First-principles data

formula  case  method  remark  net spin magnetic moment in charge state +1 [Bohr magnetons]  shortest bond distance from the Cl atom, to a neighbouring Al, charge state +1 [Å]  intrinsic atomic orbital charge, Cl atom, q = +1 [e]
V_O + Cl near the interface of o-Hf0.5Zr0.5O2(100) on amorphous Al2O3  in the amorphous Al2O3, 0.0 Å away from interface 1  HSE06  one site in one model  0.00  2.410  -0.04